{"formula": "Sb2SeS2", "sg": "Pnma", "xc": "r²SCAN+rVV10", "highest hole effective mass in any crystal direction [mₑ]": 1.47, "energy separation to the next band at the valence band maximum [eV]": 0.22, "smallest energy separation to the next band among states near the valence band maximum [eV]": 0.00, "magnitude of the exchange splitting of the valence band edge [eV]": 0.00}